Computed values

| formula | symmetry | functional | mean interband ε2 from 800 to 2500 nm |
|---|---|---|---|
| YSbTe | P4/nmm | r2SCAN+rVV10 | 11 |